Simulation summary

Crystal & Symmetry & System & Theory & Result \\
\hline
GaBAsSb & R3m & - & LDA & lattice constant a 3.269 Å; lattice constant c 24.77 Å; density 6.023 g/cm³; mean distance to the nearest neighbour 2.233 Å; shortest distance from As to its first shell of neighbours 1.996 Å; longest distance from As to its first shell of neighbours 1.996 Å \\
Hf2Mo3C5 & R-3m & ε_biax = +1% in the (0001) plane & PBEsol & lattice constant a 3.150 Å; lattice constant c 38.38 Å; density 10.65 g/cm³; mean distance to the nearest neighbour 2.207 Å; shortest distance from C to its first shell of neighbours 2.186 Å; longest distance from C to its first shell of neighbours 2.266 Å \\